First-principles data

Compound; Space group; Case; Functional; Remark; Acceptor level (1-/0) above E_v [eV]; Acceptor level (1-/0) below E_c [eV]
tetragonal ScGeSbO6; P42nm; Ge_Sb; DD-RSH-CAM; further charges may be stable; 1.93; 3.17